r2SCAN+U run on Pu₂Rb₂O₅ (space group P4/mmm, #123) finished: shortest Pu–O distance = 2.15 angstrom, shortest Rb–O distance = 2.99 angstrom